Calculated properties

formula & space group & theory & result & observed \\
\hline
monoclinic Si$_{3}$B$_{2}$O$_{6}$(BO$_{3}$)$_{2}$ & C2 & PBE & calculated least direct gap 6.19 eV & - \\
orthorhombic K$_{2}$PdBrF$_{3}$ & Amm2 & evGW0 from r2SCAN & least direct gap by evGW0 4.62 eV & - \\
orthorhombic PbBiFeS$_{4}$ & Imm2 & r2SCAN linear response, mean field & mean-field Néel temperature by linear response 1202 K & - \\
hexagonal LuTeCl & P6$_{3}$mc & PBE & volume 35.3 Å³/atom & - \\
LaTe & P63/mmc & r²SCAN & shear modulus 25 GPa; Young's modulus 66 GPa & - \\
tetragonal KCuAsO$_{4}$ & I$\bar{4}$ & HSE06 & net magnetic moment 0.14 μB/atom & - \\
tetragonal Yb$_{3}$VO$_{5}$ & P4/ncc & r2SCAN+U & formation energy -3.11 eV/atom & - \\
tetragonal Zr$_{3}$Rh & I$\bar{4}$2m & r²SCAN & density 7.57 g/cm³; energy above competing phases 2 meV/atom; cohesive energy 6.07 eV/atom; states at Fermi level 1.13 per eV per atom & Zr3Rh (amorphous): density 7.53 g/cm³ (melt-spun metallic glass, nominal composition) \\